1. La2FeScSe6 (Fm-3m): PBEsol V/N 23 Å³/atom
2. TaIrCuIn (F-43m): r2SCAN V/N 16 Å³/atom
3. wurtzite ZnS: PBEsol calculated band gap 2.2 eV; vs lab value: band gap = 3.91 eV (2H, 2 K, gap at Gamma)
4. CdZrSi2O7 (C2): r2SCAN E_f -3.0 eV/atom
5. Pt3HgIn2 (P4/mmm), +1.5% biaxial strain in the (001) plane: PBEsol DOS near E_F (about ±0.2 eV) 0.460 states/eV per atom, mean in-plane normal stress in the tension-positive convention 0.725 GPa
6. Mg6SnAl (P4/mmm), at the lattice parameters of Mg6GaAl: HSE06 DOS near E_F (about ±0.2 eV) 0.340 states/eV per atom
7. HgMoF6 (P6_3/mmc): vdW-DF2 calculated direct gap E_g,dir 0.450 eV
8. Sr3SnS (Pm-3m): r2SCAN ν_H 0.208, polycrystalline longitudinal sound velocity 4.256 km s⁻¹, polycrystalline transverse sound velocity 2.583 km s⁻¹, Debye characteristic temperature from elastic data 257.3 K